Calculations on a V_O–H complex near the a-SiO2/1L-MoS2 interface (within non-crystalline SiO2, 1.8 Å from interface no. 1) with HSE06+D3(BJ) (remark: one site in one model; includes a wider rearrangement of the stack; this method missed its lab check) yield a (+1/0) charge transition level above the VBM of monolayer MoS2 of 1.65 eV.
With r2SCAN+rVV10, we obtain for an S vacancy with 2 F atoms added near the interface between amorphous HfO2 and monolayer MoS2 (d = 1.5 Å from interface 1 into ML MoS2) (remark: one site in one model; one charge is only metastable; the same calculation in HSE06 missed its lab check) a (-1/-2) charge transition level above the VBM of monolayer MoS2 of 1.85 eV and a (-2/-3) charge transition level above the VBM of monolayer MoS2 of 2.24 eV.
With r2SCAN+rVV10, we obtain for an O vacancy near the interface of amorphous Al2O3 on monolayer MoS2 (1.5 Å into the amorphous Al2O3 from interface 1, at a site bonded to 3 Al) (remark: one site in one model; one charge is only metastable; includes a wider rearrangement of the stack; not converged with the cell's size; a charge may be bound only by the small cell; a lower structure may be missing; the same calculation in HSE06 missed its lab check) a (+2/+1) charge transition level above the VBM of monolayer MoS2 of 3.16 eV.